Computed values

crystal	case	theory	remark	result
nitrogen vacancy with an added sulfur atom near the interface of Si3N4 deposited on the polar faces of GaN	Si3N4/GaN interface 1, gallium-polar (0001) orientation of the GaN, 1.4 Å into the GaN	HISS	one site in one model; not checked against measurements	passivation reaction energy (negative if exothermic) exchanging atoms with orthorhombic S8 (Fermi level at mid-gap of GaN) -2.24 eV; passivation reaction energy (negative if exothermic) from H2S, releasing H2 (Fermi level at mid-gap of GaN) -1.75 eV
silicon dangling bond (three oxygen neighbors) with added sulfur near the interface between SiO2 and the polar faces of 4H-SiC	in a-SiO2 4.6 Å from interface 1, the Si-face 4H-SiC(0001)/a-SiO2 interface	HISS	one site in one model; the site was built around H, so may be tight; a lower structure may be missing; not checked against measurements	passivation reaction energy (negative if exothermic) exchanging atoms with orthorhombic S8 (Fermi level at mid-gap of 4H-SiC) -0.37 eV; passivation reaction energy (negative if exothermic) from H2S, releasing H2 (Fermi level at mid-gap of 4H-SiC) 0.12 eV
near-interface V_O–S complex for SiO2 on Si0.75Ge0.25(001) pseudomorphically strained to Si	0.3 angstroms inside the Si0.75Ge0.25 from interface 1	DFT (r2SCAN)	one site in one model; not checked against measurements	passivation reaction energy (negative if exothermic) exchanging atoms with orthorhombic S8 (Fermi level at mid-gap of Si0.75Ge0.25) -1.94 eV; passivation reaction energy (negative if exothermic) from H2S, releasing H2 (Fermi level at mid-gap of Si0.75Ge0.25) -1.66 eV